Calculated properties

## gaseous (CH2SiCl2)2, name: 1,1,3,3-tetrachloro-1,3-disilacyclobutane
ωB97X-D3(BJ) results
bond length r(Si-Cl): 2.039 Å
bond length r(Si-C): 1.874 Å
bond length r(C-H): 1.090 Å

## gaseous (CH2SiCl2)2⁺, doublet, cation of: 1,1,3,3-tetrachloro-1,3-disilacyclobutane
ωB97X-D3(BJ) results
bond length r(Si-Cl): 1.993 Å
minimum Si-C bond length: 1.845 Å
longest Si–C bond length: 2.030 Å
bond length r(C-H): 1.090 Å